SiF4 adsorbed on Si-terminated ZrSi2(021) (axes c < a < b) by rev-vdW-DF2 (remark: this method missed its lab check on binding energies) => free energy of adsorption with harmonic vibrational contributions at 200 °C and 10 Pa 0.86 eV, free energy of adsorption with harmonic vibrational contributions at 300 °C and 10 Pa 1.07 eV, free energy of adsorption with harmonic vibrational contributions at 400 °C and 10 Pa 1.28 eV
amorphous In-Zn oxide (In:Zn = 1:3), Zn atom (bonded to 4 O; 3.12 Å from the defect) at an O vacancy holding one H (charge +1; as H on metal; the missing O was bonded to 2 In and 2 Zn; nearest metals In at 2.1 Å, Zn at 2.2 Å, In at 2.5 Å, Zn at 2.7 Å and Zn at 2.7 Å) by DFT (r2SCAN) (remark: not checked against measurements; a learned potential made the glass; without the cell's charged background, about 0.2 eV higher per unit of positive charge; with the core hole its sign may differ) => ΔEB(Zn 1s, initial state) with respect to the pristine-film Zn average 0.67 eV, defect-induced initial-state shift in the Zn 1s binding energy of the same atom 0.08 eV
a-Al2O3 (7.2 OH/nm²), MoO2Cl2 adsorbed on a full inhibitor layer of methanesulfonic acid (bound by MeSO3H + OH* → CH3SO3* + H2O; 3.6 per nm²), slab cell with a surface area of 1.11 nm² by optB88-vdW//r2SCAN+rVV10 (remark: not checked against measurements; one patch of a glass that a learned potential made; the slab has a lower form) => molecular adsorption energy, E(surface + molecule) − E(surface) − E(molecule) -0.93 eV
the reaction Ir(acac)(CO)* → Ir(acac)* + CO* on Ir(111), acac: acetylacetonate by rev-vdW-DF2 (remark: this method missed its lab check) => Ea from the adsorbed reactant 0.33 eV